DFT results

We ran r2SCAN+rVV10 on AsNa3Se3 [P213] and found that its V_zz at the As nucleus is -14.6 ×10²¹ V/m², its As-site field-gradient asymmetry parameter is 0.00, its modulus of the arsenic nuclear quadrupole coupling e²Qq/h is 110 MHz, its highest As NQR frequency is 54.8 MHz, its V_zz at the Se nucleus is 37.4 ×10²¹ V/m² and its Se-site field-gradient asymmetry parameter is 0.10.
When Cr2SeS2 [Immm] is calculated with DFT-r2SCAN, the V_zz at the S nucleus is -1.62 ×10²¹ V/m², the S-site field-gradient asymmetry parameter is 0.75, the modulus of the sulfur nuclear quadrupole coupling e²Qq/h is 2.71 MHz and the highest S NQR frequency is 1.48 MHz.
When Ni2CuAl3 intermetallic [P4/mmm] is calculated with DFT-r2SCAN, the V_zz at the Ni nucleus is 0.56 ×10²¹ V/m², the Ni-site field-gradient asymmetry parameter is 0.00, the modulus of the nickel nuclear quadrupole coupling e²Qq/h is 2.20 MHz, the highest Ni NQR frequency is 1.10 MHz, the V_zz at the Cu nucleus is -0.67 ×10²¹ V/m² and the Cu-site field-gradient asymmetry parameter is 0.00.
We ran DFT-r2SCAN on O8RbSbV2 [Pnma] and found that its V_zz at the Rb nucleus is 2.36 ×10²¹ V/m², its Rb-site field-gradient asymmetry parameter is 0.44, its modulus of the rubidium nuclear quadrupole coupling e²Qq/h is 7.60 MHz, its highest Rb NQR frequency is 3.92 MHz, its V_zz at the Sb nucleus is 1.49 ×10²¹ V/m² and its Sb-site field-gradient asymmetry parameter is 0.42.
We ran r2SCAN+U on Tl2CuF4 (thallium copper fluoride) [I4/mmm] and found that its V_zz at the Tl nucleus is -0.46 ×10²¹ V/m², its Tl-site field-gradient asymmetry parameter is 0.00, its V_zz at the Cu nucleus is 26.3 ×10²¹ V/m², its Cu-site field-gradient asymmetry parameter is 0.00, its modulus of the copper nuclear quadrupole coupling e²Qq/h is 140 MHz and its highest Cu NQR frequency is 69.9 MHz.
We ran DFT-r2SCAN on ScZr intermetallic [Pnma] and found that its V_zz at the Sc nucleus is 1.67 ×10²¹ V/m², its Sc-site field-gradient asymmetry parameter is 0.65, its modulus of the scandium nuclear quadrupole coupling e²Qq/h is 8.88 MHz, its highest Sc NQR frequency is 1.82 MHz, its V_zz at the Zr nucleus is 5.48 ×10²¹ V/m² and its Zr-site field-gradient asymmetry parameter is 0.86.
We ran DFT-r2SCAN on Mo2Ni6P3 (molybdenum nickel phosphide) [Pmmn] and found that its V_zz at the Mo nucleus is -5.59 ×10²¹ V/m², its Mo-site field-gradient asymmetry parameter is 0.36, its modulus of the molybdenum nuclear quadrupole coupling e²Qq/h is 2.98 MHz and its highest Mo NQR frequency is 0.871 MHz.
We ran r2SCAN+rVV10 on IPdTe [P42/mmc] and found that its V_zz at the Te nucleus is 5.45 ×10²¹ V/m², its Te-site field-gradient asymmetry parameter is 0.60, its V_zz at the I nucleus is -43.2 ×10²¹ V/m², its I-site field-gradient asymmetry parameter is 0.30, its modulus of the iodine nuclear quadrupole coupling e²Qq/h is 718 MHz and its highest I NQR frequency is 212 MHz.
When Rh6Sn4B (rhodium tin boride) [P63/mmc] is calculated with DFT-r2SCAN, the V_zz at the Rh nucleus is -7.05 ×10²¹ V/m², the Rh-site field-gradient asymmetry parameter is 0.49, the V_zz at the B nucleus is -0.24 ×10²¹ V/m², the B-site field-gradient asymmetry parameter is 0.00, the modulus of the boron nuclear quadrupole coupling e²Qq/h is 0.236 MHz and the highest B NQR frequency is 0.118 MHz.
When HfTi4Ni intermetallic [P4/mmm] is calculated with DFT-r2SCAN, the V_zz at the Hf nucleus is -8.28 ×10²¹ V/m², the Hf-site field-gradient asymmetry parameter is 0.00, the modulus of the hafnium nuclear quadrupole coupling e²Qq/h is 675 MHz, the highest Hf NQR frequency is 145 MHz, the V_zz at the Ni nucleus is -2.41 ×10²¹ V/m² and the Ni-site field-gradient asymmetry parameter is 0.00.
When Br4Cl3Cr3S [P3m1] is calculated with r2SCAN+U+rVV10, the V_zz at the Cr nucleus is -0.86 ×10²¹ V/m², the Cr-site field-gradient asymmetry parameter is 0.06, the modulus of the chromium nuclear quadrupole coupling e²Qq/h is 3.12 MHz, the highest Cr NQR frequency is 1.56 MHz, the V_zz at the S nucleus is -3.91 ×10²¹ V/m² and the S-site field-gradient asymmetry parameter is 0.00.
We ran DFT-r2SCAN on ScRhAs (scandium rhodium arsenide) [Pnma] and found that its V_zz at the As nucleus is -3.20 ×10²¹ V/m², its As-site field-gradient asymmetry parameter is 0.77, its modulus of the arsenic nuclear quadrupole coupling e²Qq/h is 24.1 MHz and its highest As NQR frequency is 13.2 MHz.
When CsTlSiTe2S [C2/m] is calculated with r2SCAN+rVV10, the V_zz at the Si nucleus is 1.99 ×10²¹ V/m², the Si-site field-gradient asymmetry parameter is 0.70, the V_zz at the S nucleus is -12.1 ×10²¹ V/m², the S-site field-gradient asymmetry parameter is 0.65, the modulus of the sulfur nuclear quadrupole coupling e²Qq/h is 20.3 MHz and the highest S NQR frequency is 10.8 MHz.
We ran DFT-r2SCAN on W2CrMn3 [R-3m] and found that its V_zz at the W nucleus is -11.8 ×10²¹ V/m², its W-site field-gradient asymmetry parameter is 0.00, its V_zz at the Cr nucleus is -1.71 ×10²¹ V/m², its Cr-site field-gradient asymmetry parameter is 0.00, its modulus of the chromium nuclear quadrupole coupling e²Qq/h is 6.21 MHz and its highest Cr NQR frequency is 3.11 MHz.
When RbPaV2O8 (rubidium protactinium vanadium oxide) [P-3m1] is calculated with DFT-r2SCAN, the V_zz at the Rb nucleus is -1.99 ×10²¹ V/m², the Rb-site field-gradient asymmetry parameter is 0.00, the modulus of the rubidium nuclear quadrupole coupling e²Qq/h is 6.43 MHz, the highest Rb NQR frequency is 3.21 MHz, the V_zz at the Pa nucleus is -23.5 ×10²¹ V/m² and the Pa-site field-gradient asymmetry parameter is 0.00.
We ran DFT-r2SCAN on La3Co2Ga9 intermetallic [Immm] and found that its V_zz at the Co nucleus is 1.53 ×10²¹ V/m², its Co-site field-gradient asymmetry parameter is 0.40, its modulus of the cobalt nuclear quadrupole coupling e²Qq/h is 15.5 MHz and its highest Co NQR frequency is 3.27 MHz.
We ran DFT-r2SCAN on AuC2GeSc4 [P-6m2] and found that its V_zz at the Ge nucleus is -25.7 ×10²¹ V/m², its Ge-site field-gradient asymmetry parameter is 0.00, its modulus of the germanium nuclear quadrupole coupling e²Qq/h is 122 MHz, its highest Ge NQR frequency is 20.3 MHz, its V_zz at the C nucleus is 0.60 ×10²¹ V/m² and its C-site field-gradient asymmetry parameter is 0.00.
When Sc2NiAl4Si2 (scandium nickel aluminum silicide) [I4/mmm] is calculated with DFT-r2SCAN, the V_zz at the Sc nucleus is -0.15 ×10²¹ V/m², the Sc-site field-gradient asymmetry parameter is 0.00, the modulus of the scandium nuclear quadrupole coupling e²Qq/h is 0.797 MHz, the highest Sc NQR frequency is 0.171 MHz, the V_zz at the Ni nucleus is 2.63 ×10²¹ V/m² and the Ni-site field-gradient asymmetry parameter is 0.00.
We ran DFT-r2SCAN on Sc3Pd2Zn7 intermetallic [R-3m] and found that its V_zz at the Pd nucleus is -0.70 ×10²¹ V/m², its Pd-site field-gradient asymmetry parameter is 0.00, its modulus of the palladium nuclear quadrupole coupling e²Qq/h is 11.1 MHz and its highest Pd NQR frequency is 3.34 MHz.
When Rb2AuVS4 (rubidium gold vanadium sulfide) [Fddd] is calculated with r2SCAN+rVV10, the V_zz at the Rb nucleus is -3.85 ×10²¹ V/m², the Rb-site field-gradient asymmetry parameter is 0.88, the modulus of the rubidium nuclear quadrupole coupling e²Qq/h is 12.4 MHz, the highest Rb NQR frequency is 6.97 MHz, the V_zz at the V nucleus is 0.192 ×10²¹ V/m² and the V-site field-gradient asymmetry parameter is 0.64.
We ran DFT-r2SCAN on Ni7P2SiSn2 [I4/mmm] and found that its V_zz at the Sn nucleus is 7.72 ×10²¹ V/m², its Sn-site field-gradient asymmetry parameter is 0.00, its V_zz at the Si nucleus is -0.09 ×10²¹ V/m², its Si-site field-gradient asymmetry parameter is 0.00, its V_zz at the P nucleus is -4.08 ×10²¹ V/m² and its P-site field-gradient asymmetry parameter is 0.00.
When RhV3O9 [C2/c] is calculated with DFT-r2SCAN, the V_zz at the Rh nucleus is -2.16 ×10²¹ V/m² and the Rh-site field-gradient asymmetry parameter is 0.63.
We ran DFT-r2SCAN on CSbY3 [P4/mbm] and found that its V_zz at the C nucleus is 0.17 ×10²¹ V/m², its C-site field-gradient asymmetry parameter is 0.00, its V_zz at the Sb nucleus is 8.69 ×10²¹ V/m², its Sb-site field-gradient asymmetry parameter is 0.17, its modulus of the antimony nuclear quadrupole coupling e²Qq/h is 114 MHz and its highest Sb NQR frequency is 34.0 MHz.
When RaCe2CoS5 (radium cerium cobalt sulfide) [I4/mcm] is calculated with DFT-r2SCAN, the V_zz at the Ra nucleus is -8.95 ×10²¹ V/m², the Ra-site field-gradient asymmetry parameter is 0.00, the V_zz at the Co nucleus is -4.28 ×10²¹ V/m², the Co-site field-gradient asymmetry parameter is 0.05, the modulus of the cobalt nuclear quadrupole coupling e²Qq/h is 43.5 MHz and the highest Co NQR frequency is 9.32 MHz.
When Zr2AuZn intermetallic [Amm2] is calculated with DFT-r2SCAN, the V_zz at the Zn nucleus is 6.65 ×10²¹ V/m², the Zn-site field-gradient asymmetry parameter is 0.05, the modulus of the zinc nuclear quadrupole coupling e²Qq/h is 19.6 MHz and the highest Zn NQR frequency is 5.88 MHz.
When ZnVO3 [P-1] is calculated with r2SCAN+U, the V_zz at the Zn nucleus is -7.24 ×10²¹ V/m², the Zn-site field-gradient asymmetry parameter is 0.36, the modulus of the zinc nuclear quadrupole coupling e²Qq/h is 21.3 MHz, the highest Zn NQR frequency is 6.25 MHz, the V_zz at the V nucleus is 4.51 ×10²¹ V/m² and the V-site field-gradient asymmetry parameter is 0.36.
When Ni3CoF8 (nickel cobalt fluoride) [C222] is calculated with r2SCAN+U, the V_zz at the Co nucleus is 8.92 ×10²¹ V/m², the Co-site field-gradient asymmetry parameter is 0.89, the modulus of the cobalt nuclear quadrupole coupling e²Qq/h is 90.6 MHz and the highest Co NQR frequency is 17.7 MHz.
We ran DFT-r2SCAN on As2SeSiY4 [I-4m2] and found that its V_zz at the Si nucleus is -0.68 ×10²¹ V/m², its Si-site field-gradient asymmetry parameter is 0.00, its V_zz at the Se nucleus is -0.75 ×10²¹ V/m² and its Se-site field-gradient asymmetry parameter is 0.00.
We ran DFT-r2SCAN on Sr2Pt4Zn3Ga intermetallic [P-4m2] and found that its V_zz at the Sr nucleus is -0.83 ×10²¹ V/m², its Sr-site field-gradient asymmetry parameter is 0.24, its modulus of the strontium nuclear quadrupole coupling e²Qq/h is 6.15 MHz, its highest Sr NQR frequency is 1.02 MHz, its V_zz at the Ga nucleus is 0.22 ×10²¹ V/m² and its Ga-site field-gradient asymmetry parameter is 0.00.
We ran DFT-r2SCAN on La2Ru3Si (lanthanum ruthenium silicide) [R-3m] and found that its V_zz at the La nucleus is 11.7 ×10²¹ V/m², its La-site field-gradient asymmetry parameter is 0.00, its modulus of the lanthanum nuclear quadrupole coupling e²Qq/h is 58.4 MHz, its highest La NQR frequency is 12.5 MHz, its V_zz at the Ru nucleus is -10.4 ×10²¹ V/m² and its Ru-site field-gradient asymmetry parameter is 0.77.
When Ge2NY4 [I4/mmm] is calculated with DFT-r2SCAN, the V_zz at the Ge nucleus is -5.57 ×10²¹ V/m², the Ge-site field-gradient asymmetry parameter is 0.00, the modulus of the germanium nuclear quadrupole coupling e²Qq/h is 26.4 MHz, the highest Ge NQR frequency is 4.40 MHz, the V_zz at the N nucleus is 3.93 ×10²¹ V/m² and the N-site field-gradient asymmetry parameter is 0.00.
When CaSn2Bi [P4/mmm] is calculated with r2SCAN+rVV10, the V_zz at the Bi nucleus is 61.3 ×10²¹ V/m², the Bi-site field-gradient asymmetry parameter is 0.00, the modulus of the bismuth nuclear quadrupole coupling e²Qq/h is 626 MHz and the highest Bi NQR frequency is 104 MHz.